Simulation summary

According to GGA-PBEsol, the solute In on the (111) surface of Al in Fm-3m (unreconstructed, with the B step (close-packed, with a triangular microfacet), on the vicinal (332) surface with terraces 13.1 Å wide, one In per 8.5 Å of step, with In in place of a top-layer Al atom in the terrace's middle) (remark: converged only to about 0.04 eV) has a change in work function (Φ − Φ_clean) of -0.03 eV.

According to GGA-PBEsol, manganese as a solute on the (0001) face of Ru in P6_3/mmc, no. 194 (unreconstructed, with the B step (close-packed, with a triangular microfacet), on the vicinal (01-19) surface with terraces 10.5 Å wide on average, between A and B steps in turn, one Mn per 8.1 Å of step, with Mn in place of a step-edge Ru atom) (remark: converged only to about 0.04 eV) has a change in work function (Φ − Φ_clean) of -0.02 eV.